Compound; System; Theory; Remark; Result
clean (0001) facet of Ru; "reaction [C2H5O]* + HfCl4 → Cl* + [C2H5O]HfCl3* at a full inhibitor layer of ethanol (bound by EtOH → C2H5O* + ½ H2; 5.7 per nm²), less one molecule per cell,, lateral cell area: 1.57 nm²"; optB88-vdW//r2SCAN+rVV10; not checked against measurements; E(adsorbed products) − E(separated reactants) -2.69 eV
clean TiN(100) surface; "reaction [C4H7O]* + MoF6 → F* + [C4H7O]MoF5* at a full inhibitor layer of butanal (bound by butanal → C4H7O* + ½ H2; 5.6 per nm²), less one molecule per cell,, lateral cell area: 1.78 nm²"; r2SCAN+rVV10; not checked against measurements; E(adsorbed products) − E(separated reactants) -2.53 eV
reaction Zn(C2H5)(acac)* → Zn(acac)* + C2H5* on Cu(111); acac: acetylacetonate; r2SCAN+rVV10//rev-vdW-DF2; this method puts whole depositions too far uphill; ΔEr (each adsorbed species calculated separately) 0.03 eV
clean (111) facet of Pt; "reaction Ru(PhEt)(Et-chd) → C16H21Ru* + H* (by C-H scission; Ru(PhEt)(Et-chd) = (1-ethyl-1,4-cyclohexadiene)(ethylbenzene)ruthenium), lateral cell area: 1.07 nm²"; RPBE//r2SCAN+rVV10; "not checked against measurements; its electronic state is in doubt"; ΔEr for forming the adsorbed products from the non-interacting reactants, with the surface annealed 0.81 eV
loss of one H atom from adsorbed CHC to the Hf/N-terminated HfN(100) surface, leaving C2* and H*; -; RPBE//rev-vdW-DF2; "not checked against measurements; the program warned about an electronic state"; ΔEr (each adsorbed species calculated separately) 0.31 eV
AlH* → Al* + H* on CoAl(110) (Al/Co termination); -; rev-vdW-DF2; this method puts whole depositions too far uphill; ΔEr (each adsorbed species calculated separately) -0.25 eV
Al(CH₃CH(CH₂)CH₃)F* → Al(CH₃CH(CH₂)CH₃)* + F* on the Al/Rh-terminated RhAl(110) surface; -; RPBE//rev-vdW-DF2; this method puts whole depositions too far uphill; ΔEr (each adsorbed species calculated separately) 0.54 eV
loss of one H atom from adsorbed CH₃N to the Co/Si-terminated CoSi(100) surface, leaving CH₂N* and H*; -; optB88-vdW//rev-vdW-DF2; not checked against measurements; ΔEr (each adsorbed species calculated separately) 0.44 eV
otherwise H-covered 4H-SiC(0001) with bilayer steps; "reaction BH2* → BH* + H* (decomposition of an adsorbed fragment; the group's H moves to a surface C atom that is two bonds from its site) at two neighbouring atoms of a step's edge (C-BH2 and bare C), 2.62 nm² cell"; rev-vdW-DF2//r2SCAN+rVV10; "not checked against measurements; other bonds change too"; net energy change on reaction, ΔE -0.67 eV
Ta(CH₃)₂* + H* → Ta(CH₃)* + CH₄* on Si-terminated TaSi₂(101̄2); -; optB88-vdW//rev-vdW-DF2; this method puts whole depositions too far uphill; ΔEr (each adsorbed species calculated separately) -0.37 eV
amorphous HfO₂ with 6.7 OH/nm²; "reaction [I]* + Hf(NMe2)4 → NMe2* + [I]Hf(NMe2)3 (Hf(NMe2)4 = tetrakis(dimethylamido)hafnium) at a full inhibitor layer of iodoethane (bound by EtI → C2H5* + I*; 1.7 per nm²), less one molecule per cell,, lateral cell area: 1.19 nm²"; optB88-vdW//r2SCAN+rVV10; "not checked against measurements; in the adsorbed product the ligand only bridges to the surface; one patch of a glass that a learned potential made; other bonds change too"; E(adsorbed products) − E(separated reactants) -1.99 eV
N₂(a) → 2 N(a) on IrSi(011) (Si termination, b < a < c); -; rev-vdW-DF2; not checked against measurements; ΔEr (each adsorbed species calculated separately) 1.53 eV
otherwise clean GaN(11-20); "reaction OH* → O* + H* (decomposition of an adsorbed fragment; the group's H moves to a surface N atom that is three or more bonds from its site, and its O atom bonds to a surface Ga atom that is two bonds from its site) at two bonded surface atoms (Ga-OH and N-H), 1.14 nm² cell"; HSE06-D3(BJ)//r2SCAN+rVV10; not checked against measurements; reaction energy 1.37 eV
the reaction CHNH2* → NH2* + CH* on Co(0001); -; r2SCAN+rVV10//rev-vdW-DF2; not checked against measurements; ΔEr (each adsorbed species calculated separately) -0.35 eV
clean (110) facet of W; "reaction [S]* + HfCpCl3 → Cl* + [S]Hf(C5H5)Cl2* (HfCpCl3 = trichloro(cyclopentadienyl)hafnium) at a full inhibitor layer of butanethiol (bound by BuSH → C4H9* + S* + ½ H2; 2.7 per nm²), lateral cell area: 1.48 nm²"; r2SCAN+rVV10; "not checked against measurements; the separated products may be too high"; reaction energy from the separated reactants to the separated products 3.92 eV
cleavage of hydrogen from surface-bound AlH(CH₃)₂Cl, with Al(CH₃)₂Cl and H both staying adsorbed, on Al₃Ta(110) terminated by aluminum; -; optB88-vdW//rev-vdW-DF2; this method puts whole depositions too far uphill; ΔEr (each adsorbed species calculated separately) 0.21 eV
the reaction BHOC(CH3)(CHC(CH3)(O))* → acac* + BH* on Ni(111); acac: acetylacetonate; r2SCAN+rVV10//rev-vdW-DF2; not checked against measurements; ΔEr (each adsorbed species calculated separately) 0.46 eV
the reaction cyclo[CH2CH2CH2CH2CH2CH2CH2CH2]* → cyclo[CH2CH2CH2CH2CH2CH2CH2CH]* + H* on Rh(111); -; optB88-vdW//rev-vdW-DF2; not checked against measurements; ΔEr (each adsorbed species calculated separately) 0.23 eV
amorphous SiO₂ with 4.1 OH/nm²; reaction O-H* + Ru(C6H6)(chd) → O-Ru(chd)(C6H6·H)* (Ru(C6H6)(chd) = (benzene)(1,3-cyclohexadiene)ruthenium), lateral cell area: 1.45 nm²; r2SCAN+rVV10; "not checked against measurements; one patch of a glass that a learned potential made; the slab has a lower form"; E(adsorbed products) − E(separated reactants) -0.20 eV
H₂O* + Cl* → HCl* + OH* on Si-terminated Mo₅Si₃(110); -; optB88-vdW//rev-vdW-DF2; not checked against measurements; ΔEr (each adsorbed species calculated separately) 0.79 eV
the reaction CH2NH* → CHNH* + H* on Si/Ti-terminated Ti5Si3(0001); -; RPBE//rev-vdW-DF2; "not checked against measurements; its magnetic state may differ from rev-vdW-DF2's; the program warned about an electronic state"; ΔEr (each adsorbed species calculated separately) -1.41 eV
otherwise hydrogen-terminated Si(001)-2×1 surface; "reaction Ga(C2H5)2* → GaH(C2H5)* + C2H4(g) (β-hydride elimination; the group's β H atom goes to the Ga atom that bore the alkyl) at the two atoms of one dimer (Si-Ga(C2H5)2 and Si-H), periodic cell with a 2.36 nm² cross section"; HSE06-D3(BJ)//r2SCAN+rVV10; not checked against measurements; energy of reaction including desorption of the gaseous product 1.56 eV
phosphosilicate glass (P/Si molar ratio 0.125, simulated as Si₃₂P₄O₇₄); reaction Si-O + HBr → Si-Br + H-O of one molecule with one Si-O bond, attack at the Si of one SiO4 unit, 1.61 Å bond taken as typical, leaving O shared by 2 Si with a bridging angle of 158°; PBE0-D3(BJ) on r2SCAN+rVV10 geometries; "the same calculation in r2SCAN+rVV10 missed its lab check on reaction energies; the glass is a bond-switching model"; product-state energy with the free molecule plus empty glass as the zero of energy (negative = more stable) 0.64 eV
amorphous TiO₂ with 4.1 OH/nm²; "reaction MoCl5 → MoCl4* + Cl* at a full inhibitor layer of acetylacetone (enol) (bound by Hacac + OH* → C5H7O2* + H2O; 2.0 per nm²), lateral cell area: 1.46 nm²"; HSE06-D3(BJ)//r2SCAN+rVV10; "not checked against measurements; in the adsorbed product the ligand only bridges to the surface; one patch of a glass that a learned potential made"; E(adsorbed products) − E(separated reactants) -1.42 eV